4H-silicon carbide in #186, substitutional vanadium impurity at the C site, 4H, C(k) site, q = +3, off-center V (vacancy-interstitial-like), no phonon-carrier scattering, orientational average
functional: PBEsol (partly with r²SCAN force constants) + T-matrix and Boltzmann transport
remark: the same calculation in r2SCAN missed its lab check on dopants that give free carriers; the defect's scattering is probably a little low; from a small supercell, whose images affect the defect strongly
concentration of defects at which the phonon thermal conductivity at 300 K falls by 10%: 1.4e+18 cm^-3
concentration of defects at which the phonon thermal conductivity at 300 K falls by 50%: 2.6e+19 cm^-3